With GW (G₀W₀@HSE06), we obtain for TlIO4 in I41/a a theoretical VBM–CBM gap of 4.71 eV.